Calculated properties

Calculations on a Zn atom (neighbours O at 2.00, 2.02 and 2.06 Å; H at 1.61 Å; nearest metal Zn at 3.07 Å; 1.61 Å from the defect) at an O vacancy with one H 2.4 Å away (charge -1; as H on metal; the missing O was bonded to 2 In and 2 Zn; the metals nearest to the vacant site are In at 1.8 Å, Zn at 2.2 Å, In at 2.4 Å, Zn at 2.4 Å and Zn at 3.5 Å) in a-InZnO (In:Zn = 1:2) with HSE06 ΔSCF on r²SCAN geometries (remark: not checked against measurements; a learned potential made the glass; it may ionize in a larger cell; metals trap two of the electrons, and in HSE06 such forms are almost never as stable as charge +1; without the cell's charged background, about 0.2 eV higher per unit of positive charge) yield a Zn 2p chemical shift in binding energy, referenced to the average of all Zn sites in the defect-free film of 0.09 eV.
Calculations on a Zn atom (with a share of the trapped electrons; neighbours O at 1.86, 1.92 and 1.93 Å; nearest metal Zn at 2.81 Å; 3.41 Å from the defect) at an O vacancy (charge 0; the missing O was bonded to 4 Zn; nearest metals Zn at 1.6 Å, Zn at 1.7 Å, Zn at 1.8 Å, Zn at 2.0 Å and Zn at 3.4 Å) in amorphous In-Zn oxide (In:Zn = 1:5) with r²SCAN ΔSCF (remark: not checked against measurements; a learned potential made the glass) yield a Zn 2p chemical shift in binding energy, referenced to the average of all Zn sites in the defect-free film of 0.54 eV.
Calculations on a Zn atom (neighbours O at 1.97, 2.04 and 2.04 Å; H at 1.58 Å; nearest metal Zn at 2.76 Å; 1.58 Å from the defect) at an O vacancy holding one H (charge -1; as H on metal; the missing O was bonded to 1 In and 2 Zn; nearest metals Zn at 1.8 Å, In at 2.4 Å, Zn at 2.4 Å, In at 3.4 Å and Zn at 3.7 Å) in amorphous In-Zn oxide (In:Zn = 1:1) with r²SCAN ΔSCF (remark: not checked against measurements; a learned potential made the glass; it may ionize in a larger cell; metals trap two of the electrons, and in HSE06 such forms are almost never as stable as charge +1; without the cell's charged background, about 0.2 eV higher per unit of positive charge) yield a Zn 2p chemical shift in binding energy, referenced to the average of all Zn sites in the defect-free film of 0.22 eV.
Calculations on a Zn atom (neighbours O at 1.92, 2.03 and 2.07 Å; H at 1.60 Å; nearest metal Zn at 2.56 Å; 1.6 Å from the defect) at interstitial H (charge -1; as H on metal; nearest metals Zn at 1.6 Å, Zn at 1.8 Å, Ga at 2.9 Å, Zn at 3.2 Å and Zn at 3.3 Å) in a-GaZnO (Ga:Zn = 1:1) with LAK ΔSCF on r²SCAN geometries (remark: not checked against measurements; a learned potential made the glass; usually not the lowest form at this charge; without the cell's charged background, about 0.2 eV higher per unit of positive charge) yield a Zn 2p chemical shift in binding energy, referenced to the average of all Zn sites in the defect-free film of 0.01 eV.
Calculations on a Zn atom (neighbours O at 1.91, 1.93, 1.99 and 2.01 Å; nearest metal Zn at 2.95 Å; 3.49 Å from the defect) at an O vacancy (charge +2; the missing O was bonded to 2 In and 2 Zn; nearest metals Zn at 1.8 Å, In at 2.6 Å, Zn at 2.6 Å, In at 2.7 Å and In at 3.4 Å) in amorphous 2:1:3 indium-gallium-zinc oxide with LAK ΔSCF on r²SCAN geometries (remark: not checked against measurements; a learned potential made the glass; includes a lasting rearrangement of the glass; without the cell's charged background, about 0.2 eV higher per unit of positive charge) yield a Zn 2p chemical shift in binding energy, referenced to the average of all Zn sites in the defect-free film of -0.58 eV.
Calculations on a Zn atom (bonded to 4 O at 1.95 to 2.17 Å and 1 F at 2.11 Å; bonded to the added F; 4.0 Å into the amorphous InGaZnO4 from the interface) at Sn on Ga's site with added F (charge 0; 2.8 Å into the amorphous InGaZnO4 from the interface) in a stack of amorphous InGaZnO4 with an amorphous Al2O3 overlayer with r²SCAN ΔSCF on HSE06 geometries (remark: atoms' shifts narrowly missed their lab check; one small model of the interface; includes a wider rearrangement of the stack) yield a zinc 2p binding energy minus its average over the interior of the amorphous InGaZnO4 lacking the defect of -0.32 eV.
Calculations on a Zn atom (neighbours O at 1.94, 1.99 and 2.04 Å; H at 1.64 Å; nearest metal Zn at 2.70 Å; 1.64 Å from the defect) at an O vacancy with one H 2.1 Å away (charge -1; as H on metal; the missing O was bonded to 2 Ga and 1 Zn; the metals nearest to the vacant site are Ga at 1.4 Å, Ga at 1.4 Å, Zn at 2.1 Å, In at 3.1 Å and Zn at 3.1 Å) in amorphous In-Ga-Zn oxide (In:Ga:Zn = 1:1:2) with LAK ΔSCF on r²SCAN geometries (remark: not checked against measurements; a learned potential made the glass; metals trap two of the electrons, and in HSE06 such forms are almost never as stable as charge +1; without the cell's charged background, about 0.2 eV higher per unit of positive charge) yield a Zn 2p chemical shift in binding energy, referenced to the average of all Zn sites in the defect-free film of -0.21 eV.
Calculations on a Zn atom (neighbours O at 1.91, 1.96, 2.02 and 2.08 Å; nearest metal Ga at 2.80 Å) in amorphous In-Ga-Zn oxide (In:Ga:Zn = 1:4:1) (defect-free, quenched sample 7) with HSE06 ΔSCF on r²SCAN geometries (remark: not checked against measurements; a learned potential made the glass) yield a Zn 2p chemical shift in binding energy, referenced to the average of all Zn sites in the defect-free film of 0.28 eV.